Simulation summary

hexagonal NbWSe₄ (No. 187) by optB88-vdW -> calculated band gap Eg 0.0 eV
CdSiCl₆, two-dimensional structure by SCAN -> E_vac − E_CBM 3.7 eV
AlB5As6 (P-62m) by GFN1-xTB (tight binding) -> cell volume per atom 17 Å³/atom
ilmenite silver antimonate by r2SCAN -> electron effective mass m* 0.25 mₑ
cubic RbCaHfNbO₆ (No. 216) by PBEsol (remark: doubtful) -> hole effective mass mh* harmonically averaged over directions 1.360 mₑ
In3Al2P2As3 (R3m), on the lattice of In3Ga2P2As3 by PBEsol -> hole effective mass mh* harmonically averaged over directions 0.149 mₑ
tetragonal ZrCrN₂ (No. 123) by PBE -> net magnetic moment μ 0.7 μ_B/atom
CdMg3O4 (P-4m2) by PET-OMat-S (machine-learned potential) -> elastic stiffness constant C44 56.31 GPa
Sn2SSe3, sheet by PBEsol -> calculated band gap Eg 0.8 eV
Ni3AgAl4 (Cmmm), +0.75% biaxial strain in the (001) plane by CHGNet 0.3.0 (machine-learned potential) -> cell volume per atom 13 Å³/atom
trigonal zinc sulfide (No. 156), -3% biaxial strain in the (0001) plane, other dimensions held by PBEsol -> nearest-neighbor distance averaged over all atoms 2.273 Å, shortest Zn–neighbor distance in the first coordination shell 2.272 Å, longest Zn–neighbour distance in the first coordination sphere 2.284 Å
Sn2S3Se (Cm), +1.5% biaxial strain in the (100) plane by GW (G₀W₀@PBE) -> calculated band gap Eg 1.4 eV